Simulation summary

orthorhombic Cu2In2O5 (Pna21, orthorhombic) by r2SCAN and HSE06 (remark: signs depend on the cell's orientation) -> piezoelectric stress coefficient (e15) 0.00 C/m², piezoelectric stress coefficient (e24) 0.01 C/m², piezoelectric stress coefficient (e31) -0.11 C/m², piezoelectric stress coefficient (e32) -0.04 C/m², piezoelectric stress coefficient (e33) -0.04 C/m²